First-principles data

Co2PtAl3 (P4/mmm) by rev-vdW-DF2 => volume 12 Å³ per atom
Ti3CoPt2Si3 (P3m1, trigonal) by revTPSS => density of states within about 0.2 eV of the Fermi level 0.567 states/eV per atom